First-principles data

Within optB86b-vdW, a parallel bilayer of GaSe-type GaTe sliding from AbbA BccB to AbbA CaaC stacking (sites lettered from the bottom, anions in capitals) (remark: not checked against measurements; sensitive to the choice of valence shells) is found to have a shear domain wall energy (Frenkel-Kontorova model) of 0.716 eV/nm, a tensile DW energy (FK model) of 1.148 eV/nm and a width of a tensile stacking boundary according to the Frenkel-Kontorova model of 6.07 nm.
IrF adsorbed on N-precovered Ir(111) with 3.9 N atoms per nm² (slab area 1.03 × 10⁻¹⁴ cm² per cell) was studied in rev-vdW-DF2 (remark: this method missed its lab check on clean surfaces), where its formation energy (reference species: Ir(s), HF(g), H₂(g)) equals 1.35 eV and its adsorption energy relative to that on the clean surface (positive = destabilized) equals 0.65 eV.
HF* + * → F* + H* on Al/Ru-terminated RuAl(110), with * a surface site was studied in optB88-vdW//rev-vdW-DF2 (remark: the same calculation in rev-vdW-DF2 missed its lab check), where its intrinsic activation energy of the surface step, from the adsorbed reactant equals 0.20 eV and its transition-state energy relative to the gas-phase reactant equals -0.08 eV.
The reaction Se-Se + H2O → Se-OH + H-Se of one molecule with one Se-Se bond in a-As₂Se₃ (at one 2.46 Å bond picked for a low transition state, with the attacked Se bonded to 1 As and 1 Se, and the leaving Se to 1 As and 1 Se at an angle of 80° to the bond) was studied in PBE0-D3(BJ) on r2SCAN+rVV10 geometries (remark: the same calculation in r2SCAN+rVV10 missed its lab check on reaction energies; a learned potential made the glass), where its net reaction energy E_rxn (reference: molecule in vacuum and empty glass matrix, negative values favorable) equals 1.07 eV.
Within harmonic transition-state theory on RPBE//rev-vdW-DF2, the reaction Rh(acac)(cod)* + O* → Rh(CH3C(O)CHC(CH2)O)(cod)* + OH* on Rh(100) (acac: acetylacetonate, cod: 1,5-cyclooctadiene) is found to have a base-10 logarithm of the per-site forward rate constant in s⁻¹ at 200 °C and unit coverages of 2.8, a base-10 logarithm of the per-site forward rate constant in s⁻¹ at 300 °C and unit coverages of 4.4 and a base-10 logarithm of the per-site forward rate constant in s⁻¹ at 400 °C and unit coverages of 5.6.
The reaction O-H* + VO(OiPr)3 → O-VO(OiPr)2* + iPrOH (first ligand exchange) on hydroxylated monoclinic HfO₂(1̄11) with 2.3 terminal and 2.3 bridging OH/nm² (slab model with a 1.31 nm² lateral cell) was studied in r2SCAN+rVV10, where its ΔZPE‡ (transition state minus adsorbed state) equals -0.05 eV, its zero-point energy correction to the transition-state energy relative to the separated reactants equals -0.04 eV, its zero-point correction to E_ads before reaction equals 0.01 eV and its ZPE correction to the reaction energy, separated reactants → separated products equals 0.02 eV.
the aqueous reaction between H₃PO₄ and Ge(OH)₃-F that breaks the Ge–F bond (3 additional explicit H₂O, etchant at 1 mol L⁻¹, associative reaction path) was studied in r2SCAN-D4/SMD//B3LYP-D4 (remark: this method missed its lab check), where its Gibbs free energy change for forming the intermediate adduct from the separated reactants at 25 °C equals -17.7 kJ/mol.
the aqueous conversion of [Cu(C3H4N2)3(H2O)2]²⁺ (square pyramidal, doublet, ligand bound by 3 ring N, protonated at ring N ×3) to [Cu(C3H4N2)3(H2O)3]²⁺ (octahedral, doublet, ligand bound by 3 ring N, protonated at ring N ×3) (balanced by liquid water; ligand, in any protonation state: imidazole) was studied in LC-ωPBE-D3(BJ)/SMD//B3LYP-D4 with no outer waters (remark: not checked against measurements), where its ΔG° at 25 °C equals 11.2 kJ/mol.
An ordered monolayer of the carboxylic acid C11H5F17O2 (R-COOH → RCOO* + H*, R = 1H,1H,2H,2H-perfluorodecyl, H* on a surface anion) on pristine (0001) surface of hexagonal La₂O₃ was studied in BEEF-vdW on rev-vdW-DF2 geometries (remark: not checked against measurements; a small difference, which magnifies errors; at one density or more, includes a rearrangement of the surface), where its ΔE_rxn per additional molecule for a coverage change from 2.49 to 2.99 nm⁻² (exothermic if negative) equals -2.1 eV and its ΔE_rxn per additional molecule for a coverage change from 2.99 to 3.74 nm⁻² (exothermic if negative) equals -3.6 eV.
The band of the bend of OH bonded to three Al (the lower in wavenumber of 2 such; one mode per cell) at the reacting site after the step O-SiMe3* + Al2Me6 → O-Al2Me5* + SiMe4 (earlier: SiMe3(NMe2) binds at O-H and loses NMe2 as HNMe2) on hydroxylated (0001) surface of α-Al₂O₃ at a bridging OH coverage of 15.3 nm⁻² (computational cell 1.4 nm² in area) was studied in PBEsol (remark: not checked against measurements; the product may have lower forms; less sure, as it couples to atoms that were held; rough, from few k-points), where its IR intensity per cell summed over both in-plane directions equals 310 km/mol.
Within LAK on r2SCAN geometries, a Zn atom (bonded to 4 O; 3.41 Å from the defect) at an O vacancy holding two H (charge 0; as two H on metals; the missing O was bonded to 2 Ga and 1 Zn; nearest metals Ga at 1.8 Å, Ga at 2.1 Å, Zn at 2.1 Å, Ga at 3.5 Å and Zn at 3.7 Å) in amorphous GaZnO_x (Ga/Zn = 1/1) (remark: such values missed their lab check; a learned potential made the glass) is found to have a ⁶⁷Zn quadrupole coupling C_Q (eQV_zz/h) of 16.5 MHz.
gaseous GaH2(NHtBu) (name: (tert-butylamido)dihydridogallium) was studied in G0W0@ωB97X-D3(BJ)//ωB97X-D3(BJ) (remark: not checked against measurements), where its ionization energy of occupied level 2, counted from the highest, degenerate levels grouped equals 11.0 eV, its ionization energy of occupied level 3, counted from the highest, degenerate levels grouped equals 11.2 eV, its ionization energy of occupied level 4, counted from the highest, degenerate levels grouped equals 12.2 eV, its ionization energy of occupied level 5, counted from the highest, degenerate levels grouped equals 13.2 eV, its ionization energy of occupied level 6, counted from the highest, degenerate levels grouped equals 13.2 eV and its ionization energy of occupied level 7, counted from the highest, degenerate levels grouped equals 13.9 eV.
Within r2SCAN on r2SCAN+rVV10 geometries, reacted atomic O (turned into OH (with H from the slab, on S)) on zinc-blende ZnS(110) with mixed molecular and dissociated H₂S, one per top Zn, one third as SH and H (surface coverage 0.82 nm⁻²) (remark: the surface is metastable, as it has a lower form; other products may be lower) is found to have an adsorption-induced vacuum level shift ΔE_vac (relative to the surface without adsorbate) of -0.09 eV.
A C atom (in C2H6N; bonded to 3 H and N; one of 4 alike) of the adsorbed product of the step Ti(NMe2)3* → Ti(NMe2)2* + NMe2* (earlier: Ti(NMe2)4 dissociates at its bond to NMe2) on clean W(110) (surface coverage 0.88 nm⁻²) was studied in RPBE ΔSCF on r2SCAN+rVV10 geometries (remark: its lab check passed, but had no case like this; the product may have lower forms), where its C 1s core-level binding energy relative to EF (calibrated against one experimental peak) equals 285.36 eV.
Within LDA on r2SCAN+rVV10 geometries, a shorted capacitor of polar (Pca21) Hf0.5Zr0.5O2 (111) between Ru(0001) electrodes (6 cation planes thick, ordered alloy, hcp Ru strained to fit the film, abrupt single-domain model, polarization counted from cubic fluorite, with Sr in place of all the outermost cations and 1 O removed for each outermost cation at its top interface, polarized toward the top interface) (remark: the same calculation in HSE06 missed its lab check; rough, as the potential in the film isn't linear) is found to have an n-type Schottky barrier with polarisation pointing away from the interface of 1.36 eV, an n-type SBH (polarization into the interface) of 2.32 eV, a φBp at the interface where P points from the electrode into the film of 2.69 eV and a φBp at the interface where P points from the film into the electrode of 1.73 eV.
Within rev-vdW-DF2 with spin-orbit coupling, a heterostructure of monolayer SnS₂ on polar monolayer CuGaP₂Se₆ (polar layer strained to fit √3×√3 on 1×1 cells rotated by 30°, upon reversing its dipole from pointing away from SnS₂ to pointing toward it) (remark: not checked against measurements) is found to have a shift of the SnS₂ valence band maximum relative to that of the polar layer of -0.222 eV, a Δ[E_CBM(SnS₂) − E_CBM(polar layer)] of -0.201 eV and a change in the mean on-site electrostatic potential of SnS₂ referenced to that of the polar layer of 0.222 V.
Selenium replacing oxygen in ordered Hf₀.₅Zr₀.₅O₂ [P1̄] (at the 2i position of the ordered alloy, a site surrounded by 1 Hf, 2 Zr and 1 O atoms at 2.20 Å on average, with chemical potentials set to their elemental values) was studied in r2SCAN with HSE06 band edges (remark: not checked against measurements), where its energy of defect formation with the Fermi level at the gap centre equals 6.52 eV and its lowest-formation-energy charge state at midgap equals 0.00 e.
Within PBE0-D3(BJ)/SMD//B3LYP-D4, the H₃PO₄-assisted hydrolysis of the Si–N bond of Si(NH₂)₂-NH in the Si(NH₂)₂NH(SiH₂NH)₃ ring (a silicon nitride cluster model) in aqueous solution (3 additional explicit H₂O, etchant at 1 mol L⁻¹, associative reaction path) (remark: this method missed its lab check) is found to have a G(INT3, adduct) − G(separated reactants) at 25 °C of -20.5 kJ/mol, a ΔG(separated reactants → adduct Int4) at 25 °C of -30.5 kJ/mol, a ΔG of TS5 (Si–O cleavage) vs. separated reactants at 25 °C of 2.6 kJ/mol, a ΔG(INT5, adduct) at 25 °C relative to separated reactants of -59.7 kJ/mol, a Gibbs energy of the sixth transition state relative to the separated reactants, H transfer, 25 °C of -37.6 kJ/mol and a relative Gibbs energy of adduct IM6 at 25 °C (separated reactants = 0) of -41.7 kJ/mol.
An O atom (bonded to 1 In and 3 Zn; 3.04 Å from the defect) at an O vacancy (charge +2; the missing O was bonded to 2 In and 2 Zn; nearest metals Zn at 2.1 Å, Zn at 2.2 Å, In at 2.3 Å, In at 2.8 Å and In at 3.3 Å) in amorphous InZnO_x (In/Zn = 1/1) was studied in HSE06 on r2SCAN geometries (remark: such values missed their lab check; a learned potential made the glass), where its electric quadrupole coupling constant C_Q of the O-17 nucleus equals -2.98 MHz.
Within a collision-limit estimate on PBE0-D3(BJ), the gas-phase reaction GaMe2(iPr) → GaMe2 + iPr (remark: not checked against measurements) is found to have a maximum possible log10 k∞ at 400 °C, k∞ in s⁻¹ of -1.0.
Within B3LYP-D4/C-PCM, the aqueous cleavage of the Si-O bond of Si(OH)3-OH by water (helped by F⁻) (3 additional explicit H₂O, etchant at 1 mol L⁻¹, associative reaction path) (remark: this method missed its lab check) is found to have a free energy difference at 25 °C between the two points that fix the ωB97M-V barrier (upper minus lower) of 82.9 kJ/mol.
the reaction SiHCl3* → SiHCl2* + Cl* on Si-terminated NbSi2(10-12) precovered with 11.7 F per nm² (1.53 nm² cell) was studied in rev-vdW-DF2 (remark: this method missed its lab check on clean surfaces' barriers; the layer has a lower arrangement that the search missed; the barrier may be too high, as the path starts above the reactants' lowest state; the surface itself rearranges; counts from the reactant's rearranged layer; the top may be too high, as its layer is in a higher form than the reactant's; may include a further rebuilding of the surface; the clean surface's value is doubtful), where its transition-state energy relative to that on the clean surface, both referenced to the gas phase equals 1.55 eV.
a single iridium adatom at an A-type step, with its square microfacet, on Pt(111) was studied in transition-state theory on PBEsol (remark: the same calculation in r2SCAN+rVV10 missed its lab check on barriers; functionals disagree on its spin; the prefactor is assumed, and may be tenfold off), where its Γex per path for step descent at 25 °C equals 6e+10 s⁻¹ and its Γex per path for step descent at 100 °C equals 1.3e+11 s⁻¹.
Within RPBE on rescaled r2SCAN geometries, Br bound to the Al vacancy in TiAlN₂ [I4₁/amd] (6 N + 3 Ti + 1 Al around Br, one Ti displaced from its own site to a site of Al, vacancy formation included, Br reference HBr with H₂ evolved, removed Al reference pure Al) (remark: not checked against measurements) is found to have a dissolution energy neglecting zero-point vibrations of 8.85 eV and a heat of solution with the ZPE correction calculated in r2SCAN of 8.87 eV.